Computed values

anti-CdI2-type Ta$_{2}$C(01-11) by DFT (r2SCAN) => vacuum work function 4.46 eV
tetragonal Mo$_{5}$Si$_{3}$(411) by DFT (r2SCAN) => vacuum work function 4.35 eV
Zr$_{3}$Ni(301) (Pnma, no. 62), no spin by DFT (r2SCAN) => vacuum work function 3.56 eV
RaYPd$_{4}$Ge$_{2}$Si$_{2}$(001) (P4/mmm, no. 123) by DFT (r2SCAN) => vacuum work function 1.55 eV
Ba$_{2}$Gd$_{5}$Bi$_{2}$Te$_{5}$(001) (I4/mmm, no. 139) by DFT (r2SCAN) => vacuum work function 1.81 eV
Ga5As4 (I-4m2), (100) surface by r²SCAN+rVV10 => vacuum work function 4.77 eV
Mg$_{2}$ZrN$_{2}$(0001) (P-3m1, no. 164) by r²SCAN+rVV10 => vacuum work function 4.52 eV
CsK$_{3}$(10-10) (P6$_{3}$/mmc, no. 194) by DFT (r2SCAN) => vacuum work function 2.09 eV